DFT results

Calculations on hexagonal SrAuSb [P-6m2] (+1.6% uniaxial strain along [11-20], other dimensions held) with DFT-PBEsol yield an electronic DOS in a window of about ±0.2 eV centered on the Fermi energy of 0.180 states/eV per atom, an elastic strain energy of 2.621 meV per atom and a σ (uniaxial, tension positive) of 1.988 GPa.